HSE run on Sc3ZnAl3Si2 in P-62m, (10-10) slab, thickness t = 5.8 Å finished: calculated band gap = 0.00 eV
r2SCAN+D3(BJ)-ATM run on InTeS2 in R-3m, (11-20) surface, 3.8 Å film (remark: doubtful) finished: work function = 5.42 eV